DFT results

Within DFT (r2SCAN), the (100) surface of SnGeSi (space group C2/m) (hydrogen-terminated film, 6.2 Å thick) is found to have an electron affinity χ of 3.57 eV.
A 2D sheet of SnBiSbTe4 was studied in HSE06@PBE, where its electron affinity χ equals 4.23 eV.
Within MACE-MPA-0 (machine-learned potential), CsCNO (space group Pnma) is found to have a ΔEf of -1.12 eV atom⁻¹.
ordered Ge1.5Sn1.5N4 (space group Pm) was studied in DFT (r2SCAN), where its cell volume per atom equals 14.4 Å^3/atom.
Within SevenNet-0 (machine-learned potential), the neutral C vacancy (V_C) (next to 2 Nb and 4 Ta) in ordered Ta0.5Nb0.5C (space group P4/mmm) (32-atom simulation cell, with respect to the elemental phases) is found to have an E_form of 0.51 eV.
Within DFT-PBE, Nb2AlC MAX phase (space group P63/mmc) (under -0.75% of biaxial strain in the (0001) plane (on the ordered crystal's own axes)) is found to have a mean density of states in a window of roughly ±0.4 eV centred on EF of 0.362 states/eV per atom.
Within DFT-PBEsol, the (110) surface of ZrSnS4 (space group Imma) (7.6 Å thick) is found to have an electron affinity χ of 5.08 eV.
A 2D sheet of BiScSTe2 (space group R3m) (1-layer slab) was studied in PBE+D3(BJ), where its energy of cleavage equals 0.61 J m⁻².
Within DFT-PBE, a sheet of PtS2 (space group P-3m1) (1 layer) is found to have an ionization potential (IP) of 6.35 eV.
Within revPBE, the (100) surface of hafnium silicate (HfSiO4) (space group Pmn21) (4.5 Å thick) (remark: doubtful: it includes the strain energy of another functional's geometry) is found to have a surface formation energy of 1.29 J m⁻².
Within DFT (LDA), the (11-20) surface of GeSnSSe (space group R3m) (4.0 Å thick) is found to have an ionization potential (IP) of 4.94 eV.
The (100) surface of Mg2CdO3 (space group C2/m) (13.2 Å thick) was studied in DFT-PBEsol, where its calculated smallest valence-to-conduction band gap at the same k-point equals 2.017 eV.